First-principles data

Crystal & Symmetry & Theory & Remark & Formation energy [eV per atom] \\
\hline
HfTiZr2O8 & I-42m & MACE-MPA-0 (machine-learned potential) & - & -3.47 \\
HfSi4C5 & P3m1 & DFT (PBE) & - & -0.14 \\
HfCdRb2Se4 & P-6m2 & PET-OMat-S (machine-learned potential) & - & -0.82 \\
Ga6WTa & C2/m & DFT-LDA & doubtful: it includes the strain energy of another functional's geometry & -0.04 \\